Computed values

Formula & Symmetry & System & Theory & Result \\
\hline
HfMoZr4N6 & Pm & - & r2SCAN & lattice constant a 5.554 Å; b 3.216 Å; lattice constant c 7.830 Å; ρ_calc 8.588 g/cm³; mean NN distance 2.234 Å; angle between the a and c axes of the conventional cell 90.04 deg \\
SrAl2ZrO6 & P4/mmm & - & TPSS & calculated energy band gap 1.8 eV \\
Ti2MoPd & P4/mmm & - & RPA@r2SCAN & heat of formation -0.4 eV atom⁻¹ \\
Cs3AuGe4 & Pmmn & biaxially strained by -1.2% in the (001) plane & MACE-MPA-0+D3(BJ) (machine-learned potential) & total energy per atom referenced to zero strain 1.242 meV per atom; mean in-plane stress (negative in compression) -0.472 GPa \\
Hf2CS MAX phase & P6_3/mmc & biaxially strained by -1% in the (0001) plane & PET-OMAD-S (machine-learned potential) & total energy per atom referenced to zero strain 3.058 meV per atom; mean in-plane stress (negative in compression) -3.435 GPa \\
YPd2Sn2 & I4/mmm & - & PET-MAD-S 1.6 (machine-learned potential) & c44 16.28 GPa; Voigt-Reuss-Hill Poisson ratio ν_VRH 0.421; polycrystalline longitudinal elastic wave velocity vl 3.764 km s⁻¹; isotropic aggregate VS 1.387 km s⁻¹; Debye temperature derived from elastic moduli 167.7 K \\
BeZn3Te3S & R3m & - & HSE06 & calculated energy band gap 2.1 eV \\
Li2C2N2SeS & P1 & P1 ordering, 67% unlike pairs & SevenNet-0 (machine-learned potential) & polycrystalline shear modulus in the Voigt-Reuss-Hill approximation 3.51 GPa; Hill Young's modulus EH 9.55 GPa; maximum phonon frequency at Γ (simulation cell) 2161 1/cm; energy per atom referenced to the Pm atomic arrangement -0.418 meV per atom; Voigt-Reuss-Hill Poisson ratio ν_VRH 0.359; polycrystalline longitudinal elastic wave velocity vl 3.143 km s⁻¹ \\